Task: estimate the hybrid DFT (HSE06) result for Zr-site Ta in baddeleyite (zirconium oxide) (q = 0, S = 1/2, approximately C1 symmetry).
Answer: sum of O atomic spin populations 0.24 electrons, sum of Ta atomic spin populations 0.66 electrons and sum of Zr atomic spin populations 0.10 electrons

Q: What does hybrid DFT (HSE06) give for O-site S neighboring an O vacancy in wurtzite zinc(II) oxide (P6<sub>3</sub>mc, No. 186) (Q = +1, S = 1/2, point group ~Cs) (remark: this charge is never the stable one)?
A: The sum of O atomic spin populations is 0.30 electrons, the sum of S atomic spin populations is 0.05 electrons and the sum of Zn atomic spin populations is 0.66 electrons.

Q: What does PBEsol on HSE06 geometries give for Y-site Sn in cubic yttrium(III) oxide (Ia-3, No. 206) (q = -2, S = 1/2, 6-fold coordinated Y site with a mean O–Y distance of 2.28 Å, approximate C3 symmetry) (remark: this charge is never the stable one)?
A: The sum of O atomic spin populations is 0.39 electrons, the sum of Sn atomic spin populations is 0.38 electrons and the sum of Y atomic spin populations is 0.23 electrons.

Task: estimate the DD-PBE0 on HSE06 geometries result for Ti-site Pt in rutile titania (charge -1, spin 1/2, about D2h symmetry).
Answer: sum of O atomic spin populations 0.11 electrons, sum of Pt atomic spin populations 0.40 electrons and sum of Ti atomic spin populations 0.49 electrons

Task: estimate the DD-PBE0 on HSE06 geometries result for S on O's site next to a vacancy of Si in alpha-quartz SiO2 (P3221) (charge -1, spin 1/2, about C1 symmetry) (remark: this charge is never the stable one).
Answer: sum of O atomic spin populations 0.40 electrons, sum of S atomic spin populations 0.58 electrons and sum of Si atomic spin populations 0.02 electrons

Q: What does hybrid DFT (HSE06) give for Rh on Sn's site in rutile SnO2 (P42/mnm) (charge +1, spin 1, about D2h symmetry)?
A: The sum of O atomic spin populations is 0.84 electrons, the sum of Rh atomic spin populations is 1.17 electrons and the sum of Sn atomic spin populations is -0.01 electrons.

Q: What does hybrid DFT (HSE06) give for Ti-site Os in antiferrodistortive strontium titanium oxide (charge -1, spin 1/2, about C4h symmetry) (remark: some of the distortion may be the host's own)?
A: The sum of O atomic spin populations is 0.28 electrons, the sum of Os atomic spin populations is 0.77 electrons, the sum of Sr atomic spin populations is 0.00 electrons and the sum of Ti atomic spin populations is -0.05 electrons.